ordered In0.5Al0.5P (P-4m2, #115) | DFT (LDA) | CBM effective mass 0.34 m_e